| formula | symmetry | method | bandwidth of hyperbolic dispersion [eV] | avg. Im ε_inter for λ from 800 to 2500 nm |
|---|---|---|---|---|
| La3Ni2Si7 | Cmmm | r2SCAN | 0.00 | 38 |
| ScIr5 | Cmmm | r2SCAN | 0.00 | 57 |
| Au4InGaSn2 | Imma | r2SCAN | 0.00 | 30 |
| YCu11Si | C2/m | r2SCAN | 0.00 | 55 |
| LaPd2SnBi | P4/nmm | r2SCAN | 0.00 | 24 |
| Y3MgAgAu2In2 | Amm2 | r2SCAN | 0.00 | 31 |
| TaCuAu2 | P4mm | r2SCAN | 0.00 | 43 |
| Y3RhZn | Fmmm | r2SCAN | 0.00 | 40 |
| Y2AuSe | Cmcm | r2SCAN | 0.00 | 25 |
| LaMg2Cu2 | C2/m | r2SCAN | 0.00 | 41 |
| Hf2ZrNbO | P4/mmm | r2SCAN | 0.00 | 39 |
| ScZnSn | P6_3/mmc | r2SCAN | 0.00 | 34 |
| Sr4RhAg2 | C2/m | r2SCAN | 0.00 | 27 |
| LuNi2Be3 | P6/mmm | r2SCAN | 0.00 | 34 |
| Ca2NiPt4Sn3 | P-4m2 | r2SCAN | 0.00 | 38 |
| BaCaMg10 | Pmmm | r2SCAN | 0.00 | 38 |